Computed values

* tetragonal lanthanum orthoniobate (LaNbO$_4$) (I4$_1$/a), (001) face, 8.6 Å thick layer: DFT (PBEsol) surface energy 0.74 J/m²
* orthorhombic Hg$_2$SeTe$_2$Zn(100) surface (Imm2), 4.4 Å thick layer: DFT-LDA surface energy 0.33 J/m²
* platinum (Pt), (110) face, 5.6 Å thick layer: MACE-MPA-0 (machine-learned potential) surface energy 1.98 J/m² [lab value: Pt (Fm-3m): mean surface energy 2.28 J/m² (polycrystal)]
* hexagonal Co$_3$Si(0001) surface (P6$_3$/mmc), 3.9 Å thick layer: MACE-MPA-0 (machine-learned potential) surface energy 1.99 J/m²
* BN (F-43m), (110) surface, 5.1 Å film: DFT (PBEsol) (remark: doubtful: it includes the strain energy of another functional's geometry) surface energy 3.04 J/m²
* Ba2HfO4 (I4/mmm), (001) surface, 13.5 Å film: DFT (PBEsol) (remark: doubtful: it includes the strain energy of another functional's geometry) surface energy 0.58 J/m²
* zinc-blende GaSb (F-43m), (110) surface, 17.3 Å film: rVV10 (remark: doubtful: it includes the strain energy of another functional's geometry) surface energy 0.61 J/m²
* brannerite-type cadmium metavanadate(010) surface (C2/m), 7.1 Å thick layer: vdW-DF-C09 (remark: doubtful: it includes the strain energy of another functional's geometry) surface energy 0.93 J/m²
* ZrPtSi2 (Pmn21), (100) surface, 4.1 Å film: PET-MAD-S 1.6 (machine-learned potential) surface energy 1.40 J/m²
* orthorhombic tantalum(V) oxide (Ta$_2$O$_5$) (Pmmn), (010) face, 6.6 Å thick layer: MACE-MPA-0 (machine-learned potential) (remark: doubtful) surface energy 0.70 J/m²
* MgZnO2 (Pmc21), (010) surface, 11.2 Å film: r2SCAN+rVV10 surface energy 1.57 J/m²
* tetragonal AsCuSiZr(100) surface (P4/nmm), 7.3 Å thick layer: DFT (PBEsol) surface energy 1.81 J/m²
* tetragonal NZr$_2$(001) surface (P4$_2$/mnm), 6.6 Å thick layer: rev-vdW-DF2 surface energy 2.41 J/m²
* θ-Al2O3 (C2/m), (100) surface, 5.8 Å film: DFT (PBEsol) surface energy 0.72 J/m² [lab value: Al2O3 (phase not stated): mean surface energy 0.905 J/m² (face)]
* orthorhombic C$_3$Nb$_2$Ta(010) surface (Immm), 6.7 Å thick layer: r2SCAN meta-GGA (remark: doubtful: it includes the strain energy of another functional's geometry) surface energy 1.55 J/m²
* monoclinic Co$_5$Pt(001) surface (P2/m), 6.1 Å thick layer: PET-OMat-S (machine-learned potential) surface energy 2.30 J/m²
* monoclinic NiPdSi$_2$(001) surface (P2$_1$), 4.6 Å thick layer: DFT (PBEsol) surface energy 0.90 J/m²
* Sc2AlN3 (Immm), (001) surface, 13.9 Å film: DFT (PBE) surface energy 2.57 J/m²
* tetragonal AlN$_2$Sc(110) surface (P4/mmm), 4.3 Å thick layer: DFT (PBE) (remark: doubtful: it includes the strain energy of another functional's geometry) surface energy 0.98 J/m²
* orthorhombic CoFe$_2$(010) surface (Fmmm), 9.9 Å thick layer: MEAM (force field) surface energy 2.27 J/m²
* rhombohedral InO$_4$ScZn(11$\bar{2}$0) surface (R3m), 3.4 Å thick layer: PW91 (remark: doubtful: it includes the strain energy of another functional's geometry) surface energy 0.96 J/m²
* pyrite-type PtSb2 (Pa-3), (001) surface, 9.7 Å film: r2SCAN meta-GGA (remark: doubtful: it includes the strain energy of another functional's geometry) surface energy 0.86 J/m²
* Ti5C2N3 (C2/m), (100) surface, 4.4 Å film: DFT (PBEsol) (remark: doubtful: it includes the strain energy of another functional's geometry) surface energy 4.52 J/m²
* tetragonal CoTa$_2$(101) surface (I4/mcm), 3.8 Å thick layer: MACE-MPA-0 (machine-learned potential) surface energy 2.68 J/m²
* trigonal Al$_2$AsSb(11$\bar{2}$0) surface (P3m1), 4.2 Å thick layer: PET-OMAD-S (machine-learned potential) surface energy 0.56 J/m²
* rhombohedral AlBN$_2$(11$\bar{2}$0) surface (R3m), 8.6 Å thick layer: DFT (PBE) surface energy 1.13 J/m²
* rutile hafnium dioxide(001) surface, 8.0 Å thick layer: PET-OMat-S (machine-learned potential) surface energy 1.97 J/m²
* rock-salt lead monotelluride(110) surface (Fm$\bar{3}$m), 13.7 Å thick layer: DFT (PBEsol) surface energy 0.35 J/m²
* MgZn3O4 (Cm), (010) surface, 6.5 Å film: PBE+D3 (remark: doubtful: it includes the strain energy of another functional's geometry) surface energy 1.36 J/m²
* trigonal Co$_2$PdSi$_6$(10$\bar{1}$0) surface (P$\bar{3}$m1), 13.1 Å thick layer: DFT (PBEsol) surface energy 1.83 J/m²
* rhombohedral cadmium tin diarsenide (CdSnAs$_2$) (R$\bar{3}$m), (11$\bar{2}$0) face, 4.0 Å thick layer: DFT (PBEsol) surface energy 0.41 J/m²
* CuPt-ordered AsGa$_2$P(11$\bar{2}$0) surface, 8.0 Å thick layer: PET-OMat-S (machine-learned potential) surface energy 0.61 J/m²